At the r²SCAN level, orthorhombic AgGeNa₃ in Cmcm shows a Bader volume averaged over Na sites of 11.2 Å^3, a Bader volume averaged over Ag sites of 39.2 Å^3 and a Bader volume averaged over Ge sites of 43.7 Å^3.

According to r²SCAN, monoclinic CuPdRbS₅ in P2₁/m has a Bader volume averaged over Rb sites of 27.6 Å^3, a Bader volume averaged over Cu sites of 13.2 Å^3, a Bader volume averaged over Pd sites of 19.9 Å^3 and a Bader volume averaged over S sites of 23.5 Å^3.

At the r²SCAN level, Gd2FeCoSi2 in P-4m2 shows a Bader volume averaged over Gd sites of 19.5 Å^3, a Bader volume averaged over Fe sites of 13.4 Å^3, a Bader volume averaged over Co sites of 13.6 Å^3 and a Bader volume averaged over Si sites of 21.0 Å^3.

According to r²SCAN, tetragonal Au₃InPd₁₂ in P4/mmm has a Bader volume averaged over Pd sites of 15.4 Å^3, a Bader volume averaged over Au sites of 17.2 Å^3 and a Bader volume averaged over In sites of 14.2 Å^3.

At the r2SCAN+rVV10 level, C5H12N2O in P21/c shows a Bader volume averaged over C sites of 7.5 Å^3, a Bader volume averaged over H sites of 6.0 Å^3, a Bader volume averaged over O sites of 17.1 Å^3 and a Bader volume averaged over N sites of 14.9 Å^3.

At the r²SCAN level, rhombohedral S₆Y₃Zr in R-3 shows a Bader volume averaged over Y sites of 15.2 Å^3, a Bader volume averaged over Zr sites of 13.7 Å^3 and a Bader volume averaged over S sites of 31.4 Å^3.

According to r2SCAN+rVV10, tetragonal AgCl₆PdTl₂ in I4/m has a Bader volume averaged over Tl sites of 30.4 Å^3, a Bader volume averaged over Ag sites of 16.1 Å^3, a Bader volume averaged over Pd sites of 13.9 Å^3 and a Bader volume averaged over Cl sites of 25.7 Å^3.

At the r²SCAN level, tetragonal CaCuPtSi₂ in I-4m2 shows a Bader volume averaged over Ca sites of 12.8 Å^3, a Bader volume averaged over Pt sites of 24.2 Å^3, a Bader volume averaged over Cu sites of 14.2 Å^3 and a Bader volume averaged over Si sites of 16.3 Å^3.